Task: estimate the r2SCAN+rVV10 result for Sn-doped tetragonal ZrO₂ (P42/nmc) with 12.5% of the cation sites substituted (stress-free, one quasi-random Zr28Sn4O64 cell) (remark: not checked against measurements).
Answer: bulk modulus (Voigt–Reuss–Hill average) 164 GPa and shear modulus (Voigt–Reuss–Hill average) 62 GPa

Task: estimate the DFT-r2SCAN result for polar orthorhombic (Pca21) ZrO2 with Se on 1.56% of the anion sites (stress-free, Zr32O63Se cell) (remark: not checked against measurements).
Answer: bulk modulus (Voigt–Reuss–Hill average) 195 GPa and shear modulus (Voigt–Reuss–Hill average) 100 GPa